DFT results

Calculations on SiCl3CH3* → CH3* + SiCl3* on Si-terminated tetragonal WSi2(112) with harmonic transition-state theory on optB88-vdW//rev-vdW-DF2 (remark: the same calculation in rev-vdW-DF2 missed its lab check on barriers; only an estimate, as no saddle converged) yield a log₁₀ of the forward rate constant kf (s⁻¹) at 200 °C of -7.9, a log₁₀ of the forward rate constant kf (s⁻¹) at 300 °C of -4.3, a log₁₀ of the forward rate constant kf (s⁻¹) at 400 °C of -1.7, a 300 °C reverse rate constant per site at unit coverages, log10(k/s⁻¹) of -14.3 and a log10 of the reactive sticking coefficient at 300 °C of -16.0.

Calculations on AlF* dissociation to Al* and F* on the Mo(110) surface with harmonic transition-state theory on RPBE//rev-vdW-DF2 yield a log₁₀ of the forward rate constant kf (s⁻¹) at 200 °C of -2.4, a log₁₀ of the forward rate constant kf (s⁻¹) at 300 °C of 0.2, a log₁₀ of the forward rate constant kf (s⁻¹) at 400 °C of 2.0, a 300 °C reverse rate constant per site at unit coverages, log10(k/s⁻¹) of 9.1 and a log10 of the reactive sticking coefficient at 300 °C of 0.0.

With harmonic transition-state theory on optB88-vdW//rev-vdW-DF2, we obtain for the decomposition of surface-bound NH2N to surface-bound NHN and hydrogen adatom on Ru(10-11) (remark: the same calculation in rev-vdW-DF2 missed its lab check on barriers) a log₁₀ of the forward rate constant kf (s⁻¹) at 200 °C of 5.0, a log₁₀ of the forward rate constant kf (s⁻¹) at 300 °C of 6.2, a log₁₀ of the forward rate constant kf (s⁻¹) at 400 °C of 7.0 and a 300 °C reverse rate constant per site at unit coverages, log10(k/s⁻¹) of 0.5.

Calculations on the reaction SiH3Br* → SiH2Br* + H* on Si-terminated C49-TiSi2(021) (axes a < c < b) with harmonic transition-state theory on rev-vdW-DF2 (remark: this method missed its lab check on barriers; the saddle has no imaginary mode on a rigid slab) yield a log₁₀ of the forward rate constant kf (s⁻¹) at 200 °C of 12.5, a log₁₀ of the forward rate constant kf (s⁻¹) at 300 °C of 12.4, a log₁₀ of the forward rate constant kf (s⁻¹) at 400 °C of 12.4, a 300 °C reverse rate constant per site at unit coverages, log10(k/s⁻¹) of 3.1 and a log10 of the reactive sticking coefficient at 300 °C of -1.1.

Calculations on the reaction CH3CH2CHC* → CH3CHCHC* + H* on Al/Sc-terminated Al3Sc(111) with harmonic transition-state theory on rev-vdW-DF2 (remark: this method missed its lab check on barriers) yield a log₁₀ of the forward rate constant kf (s⁻¹) at 200 °C of 7.3, a log₁₀ of the forward rate constant kf (s⁻¹) at 300 °C of 8.2, a log₁₀ of the forward rate constant kf (s⁻¹) at 400 °C of 8.8 and a 300 °C reverse rate constant per site at unit coverages, log10(k/s⁻¹) of 9.0.

Calculations on the reaction POF3* → PF2O* + F* on Rh(211) with harmonic transition-state theory on r2SCAN+rVV10//rev-vdW-DF2 (remark: the same calculation in rev-vdW-DF2 missed its lab check on barriers; the slab's lower magnetic state isn't used) yield a log₁₀ of the forward rate constant kf (s⁻¹) at 200 °C of 11.5, a log₁₀ of the forward rate constant kf (s⁻¹) at 300 °C of 11.8, a log₁₀ of the forward rate constant kf (s⁻¹) at 400 °C of 11.9, a 300 °C reverse rate constant per site at unit coverages, log10(k/s⁻¹) of 1.1 and a log10 of the reactive sticking coefficient at 300 °C of 0.0.

Calculations on the reaction Ni(iPr-dad)2* → Ni(iPr-dad)* + iPr-dad* on Ni-terminated δ-Ni2Si(100) (axes b < a < c) (iPr-dad: 1,4-diisopropyl-1,4-diazabutadiene) with harmonic transition-state theory on RPBE//rev-vdW-DF2 (remark: the reactant is unbound in this method, so this means little) yield a log₁₀ of the forward rate constant kf (s⁻¹) at 200 °C of -1.1, a log₁₀ of the forward rate constant kf (s⁻¹) at 300 °C of 1.3 and a log₁₀ of the forward rate constant kf (s⁻¹) at 400 °C of 3.0.

Calculations on the reaction TiNF2* → TiNF* + F* on N/Ti-terminated TiN(100) with harmonic transition-state theory on rev-vdW-DF2 (remark: this method missed its lab check on barriers) yield a log₁₀ of the forward rate constant kf (s⁻¹) at 200 °C of -8.6, a log₁₀ of the forward rate constant kf (s⁻¹) at 300 °C of -4.8, a log₁₀ of the forward rate constant kf (s⁻¹) at 400 °C of -2.2 and a 300 °C reverse rate constant per site at unit coverages, log10(k/s⁻¹) of 4.9.